Computed values

[DFT-PBEsol] Ba3 Na1 O6 Ru1 [R-3c, rhombohedral], Cs substitutional on Ba, 1 out of 12 (remark: not the ground state): net spin moment of the cell = 11 μB, largest spin moment on one atom = 1.481 μB
[HISS] Au1 Cu1 F6(010) surface [P21/c, monoclinic], t_film = 5.5 Å: calculated smallest direct gap = 2.426 eV